DFT results

DFT (r2SCAN) run on PtPd [P-6m2] finished: near-Fermi-level density of states (DOS, window half-width ≈ 0.2 eV) = 1.850 states/eV per atom, mean Fermi velocity ⟨vF⟩ = 3.041 10⁵ m/s, direction-averaged ωp = 6.642 eV, ħω_p,ab = 7.455 eV, unscreened plasma frequency along c = 4.605 eV, orientation-averaged ρλ product = 5.098 10⁻¹⁶ Ω m²
hybrid DFT (HSE06) run on Ti2Au3 [P4/nmm] finished: magnetic moment per atom = 0.15 Bohr magnetons per atom
DFT (r2SCAN) run on Cs5AgO2Te [P4/mmm] finished: conduction-band effective mass = 0.58 mₑ
hybrid DFT (HSE06) run on Mn3BiI3 [Pm], on the lattice of Zn3BiI3 finished: magnetic moment per atom = 2.14 Bohr magnetons per atom
DFT (PBEsol) run on Ag7Sn [Fm-3m], +1.5% biaxial strain in the (111) plane (remark: without LO-TO splitting) finished: highest Γ-point phonon frequency = 171 1/cm
PET-OMAD-S+D3(BJ) (machine-learned potential) run on Cs2Sr2AsSb [P4mm] finished: volume per atom = 40.2 Å³ per atom
HSE12s run on W4NiGaC2 [P-6m2], on the lattice of V4NiGaC2 finished: near-Fermi-level density of states (DOS, window half-width ≈ 0.2 eV) = 0.544 states/eV per atom
DFT (r2SCAN) run on Cs2Li4Br5Cl [I-42m], +2.4% shear strain between [100] and [001] (remark: without LO-TO splitting) finished: highest Γ-point phonon frequency = 375 1/cm
DFT (r2SCAN) run on CaSn2Se3 [P-3m1] finished: orientationally averaged effective hole mass (harmonic average) = 0.170 mₑ
SOGGA run on Sc2Nb2O7 [C2/m] finished: near-Fermi-level density of states (DOS, window half-width ≈ 0.4 eV) = 0.277 states/eV per atom
PBEsol+DMFT run on ZrV5Ga2N2 [Amm2] finished: largest lasting magnetic moment of any d shell in the paramagnetic regime = 0.348 μ_B, largest instantaneous d-shell magnetic moment = 1.884 μ_B, m*/m_band = 1.370
rMS-RPBEl run on Mg3Y2Mn [P4/mmm] (remark: doubtful: it relaxed to a cell whose proportions differ from the given one's by over 8%) finished: near-Fermi-level density of states (DOS, window half-width ≈ 0.2 eV) = 0.894 states/eV per atom, spin polarisation in the vicinity of the Fermi level = -22.73 %, maximum local spin moment = 4.110 μ_B